Computed values

1. BaAg<sub>2</sub>GeTe<sub>4</sub> (I222, #23): HSE06 hybrid DFT magnetic moment 0.00 μB/atom
2. Gd<sub>2</sub>WO<sub>6</sub> (P2<sub>1</sub>2<sub>1</sub>2<sub>1</sub>, #19): r2SCAN+U (remark: the magnetic order is undecided) magnetic moment 0.00 μB/atom
3. BeSnSb<sub>2</sub> (I-42d, #122): HSE06+D3 magnetic moment 0.00 μB/atom
4. CuAlSeS (I2<sub>1</sub>2<sub>1</sub>2<sub>1</sub>, #24): r2SCAN meta-GGA magnetic moment 0.00 μB/atom
5. YAB (YAl3(BO3)4) (R32): r2SCAN meta-GGA magnetic moment 0.00 μB/atom
6. Ti2NbGe2 (P4/mbm): r2SCAN meta-GGA magnetic moment 0.00 μB/atom
7. Al2Ge2O7 (C2/c): r2SCAN0 magnetic moment 0.00 μB/atom
8. Sc<sub>12</sub>Co<sub>5</sub>Al (Immm, #71): r2SCAN meta-GGA magnetic moment 0.00 μB/atom
9. Bi<sub>6</sub>Zn<sub>2</sub>Ru<sub>8</sub>O<sub>27</sub> (C2, #5): r2SCAN meta-GGA magnetic moment 0.00 μB/atom
10. Au<sub>2</sub>Ga<sub>3</sub> (P6<sub>3</sub>/mmc, #194): r2SCAN meta-GGA magnetic moment 0.00 μB/atom
11. ordered Hg<sub>0.75</sub>Zn<sub>0.25</sub>Te (P-43m, #215): HSEsol magnetic moment 0.00 μB/atom
12. BaHgIn (Imm2, #44): r2SCAN+rVV10 magnetic moment 0.00 μB/atom